{"formula": "Na₃Sr₃Bi₂P", "sg": "P6̄2m", "xc": "r²SCAN+rVV10", "formation energy [eV per atom]": -0.93}
{"formula": "Hf₂NbGe₂", "sg": "P4/mbm", "xc": "r²SCAN+rVV10", "formation energy [eV per atom]": -0.78}
{"formula": "ordered Mg₀.₅Cd₀.₅Te₀.₂₅Se₀.₇₅", "sg": "C2", "xc": "HSEsol", "formation energy [eV per atom]": -0.99}
{"formula": "GeSb₂Se₄", "sg": "R3̄m", "xc": "r²SCAN+D4", "formation energy [eV per atom]": -0.24}
{"formula": "ErSiO", "sg": "R3̄m", "xc": "r²SCAN", "formation energy [eV per atom]": -2.41}
{"formula": "LiHf₃₆Sn₁₈P₁₇", "sg": "P3̄m1", "xc": "r²SCAN", "formation energy [eV per atom]": -0.82}
{"formula": "Zr₅AuSb₃", "sg": "P6₃/mcm", "case": "non-spin-polarized", "xc": "r²SCAN", "formation energy [eV per atom]": -0.83}
{"formula": "TaMoC", "sg": "C2/m", "xc": "r²SCAN", "formation energy [eV per atom]": -0.41}